Simulation summary

Crystal, Space group, System, Method, Remark, "ρ(295 K) of a square wire, w = h = 5 nm [μΩ cm]", "ρ(295 K) of a square wire, w = h = 10 nm [μΩ cm]", "ρ(295 K) of a square wire, w = h = 20 nm [μΩ cm]"
TaIr, Pmma, "monocrystalline with (110) top facet, current flow in the plane of that facet and normal to [001], zero surface specularity", PBEsol + a Boltzmann size-effect model, not checked against measurements; its bulk resistivity comes from a calculation that missed its lab check; the lattice has imaginary phonons at 295 K in one or more functionals, 65.6, 54.8, 49.3